| compound | space group | functional | result |
|---|---|---|---|
| NaSc2PaS6 | R3 | DFT-r2SCAN | heat of formation -1.9 eV atom⁻¹ |
| monoclinic Ga1 Mn2 N1 | No. 12 | DFT-r2SCAN | imaginary part of the interband dielectric function at 3 eV 13; imaginary part of the interband dielectric function at 5 eV 8.1 |
| Mg4Pd2CuAu | R-3m | DFT-r2SCAN | Pd 4d contribution to N(EF) in states per eV per Pd atom 0.16; Cu 3d contribution to N(EF) in states per eV per Cu atom 0.071; Au 5d contribution to N(EF) in states per eV per Au atom 0.054 |
| monoclinic Bi1 K2 La1 S4 | No. 10 | r²SCAN shifted to the HSE06 gap + SOC | calculated energy difference ΔE (absorption onset minus band gap) 0.15 eV; direct-transition absorption onset at α = 10 × 10⁴ cm⁻¹ 2.86 eV; absorption coefficient at 589 nm from direct transitions 0.00 per μm; η_max of an ideal 0.5 μm thick solar cell (direct transitions only) 12.4 % |